Computed values

Within PBE, a 2D slab of BiSb3S3Te3 (remark: doubtful) is found to have an ionization energy of 4.99 eV.

Within PBEsol, a 2D slab of WMoS4 (uniaxial strain ε_yy = +2%, y in-plane and ⊥ shortest lattice vector) is found to have an ionization energy of 5.89 eV.

A sheet of InSbSTe2 (on the lattice of BiSbSTe2) was studied in HSE06 (remark: doubtful), where its ionization energy equals 6.00 eV.

Within PBEsol+D3(BJ), a 2D slab of indium monosulfide (InS) (uniaxial strain ε_yy = +1.6%, y in-plane and ⊥ shortest lattice vector) is found to have an ionization energy of 6.21 eV.

Within HSEsol, a 2D slab of InScSTe2 (remark: doubtful) is found to have an ionization energy of 5.37 eV.

Within PBE, a sheet of MoS2 is found to have an ionization energy of 5.94 eV.

Within PBEsol, a sheet of AlSb is found to have an ionization energy of 5.15 eV.

A 2D slab of In2SeS was studied in LDA (remark: doubtful), where its ionization energy equals 6.46 eV.

Within PBEsol, a sheet of SrBi2Te4 is found to have an ionization energy of 5.59 eV.

A 2D slab of titanium disulfide (TiS2) was studied in r²SCAN, where its ionization energy equals 6.12 eV.

A sheet of GeO was studied in HSE06@PBE, where its ionization energy equals 6.47 eV.

A sheet of GaSe was studied in HSE06@PBE, where its ionization energy equals 6.28 eV.

Within PBE, a 2D slab of tungsten ditelluride (WTe2) (ε_yy = +1.6%, other strain components zero, y in-plane and ⊥ shortest lattice vector) is found to have an ionization energy of 4.74 eV.

Within PW91, a 2D slab of GeSSe (remark: doubtful) is found to have an ionization energy of 5.71 eV.

A 2D slab of InGaSe2 (in-plane ε_xx = ε_yy = -1.5%) was studied in r²SCAN (remark: doubtful), where its ionization energy equals 6.33 eV.

Within LDA, a 2D slab of germanium selenide (GeSe) is found to have an ionization energy of 4.39 eV.

A sheet of MoSeTe (+1.5% biaxial strain in its plane) was studied in LDA (remark: doubtful), where its ionization energy equals 5.21 eV.

Within HSE06@PBE, a 2D slab of arsenic triselenide (As2Se3) (uniaxially strained by +1.6% along a shortest lattice vector, transverse dimensions unchanged) is found to have an ionization energy of 5.69 eV.

Within HSE06@PBE, a sheet of In2GaSe3 (+1% uniaxial strain along a shortest lattice vector, other dimensions held) is found to have an ionization energy of 6.24 eV.

Within HSE03, a 2D slab of Mo2SSe3 (remark: doubtful) is found to have an ionization energy of 5.60 eV.

Within HSE06, a 2D slab of cadmium chloride (CdCl2) (uniaxial strain ε_yy = +2%, y in-plane and ⊥ shortest lattice vector) is found to have an ionization energy of 8.82 eV.

Within LDA, a sheet of BiSbGa2Te6 (+1.5% biaxial strain in its plane) (remark: doubtful) is found to have an ionization energy of 5.05 eV.

A 2D slab of gallium telluride (GaTe) (in-plane ε_xx = ε_yy = +1%) was studied in HSE06@PBE, where its ionization energy equals 5.62 eV.

Within PBE, a sheet of Bi5SbSeTe8 (+2% biaxial strain in its plane) is found to have an ionization energy of 5.37 eV.

Within PBEsol, a 2D slab of MgCaCl4 is found to have an ionization energy of 8.16 eV.

A sheet of HfZrS2Se2 was studied in r²SCAN, where its ionization energy equals 6.20 eV.

A 2D slab of CdPbO2 (in-plane ε_xx = ε_yy = -1%) was studied in HSE03 (remark: doubtful), where its ionization energy equals 4.58 eV.

Within r2SCAN+D4, a sheet of BN is found to have an ionization energy of 6.04 eV.

Within r2SCAN+D3(BJ), a 2D slab of Ga6TeSe2S3 (uniaxial strain of -0.8% parallel to the shortest primitive vector) (remark: doubtful) is found to have an ionization energy of 6.28 eV.

A 2D slab of silicon phosphide (SiP) (in-plane ε_xx = ε_yy = +2%) was studied in LAK, where its ionization energy equals 6.01 eV.

Within r²SCAN, a 2D slab of InGaSSe is found to have an ionization energy of 6.27 eV.

Within vdW-DF2, a 2D slab of NiClI (in-plane ε_xx = ε_yy = -1%) (remark: doubtful) is found to have an ionization energy of 6.51 eV.